First-principles data

| Formula | Space group | Method | Remark | Energy of mixing from BaYAg2 and BaYLi2 in the P4/mmm structure [meV/atom] |
|---|---|---|---|---|
| tetragonal Ag₃Ba₂LiY₂ | I4mm | WC | doubtful: it includes the strain energy of another functional's geometry | -15.17 |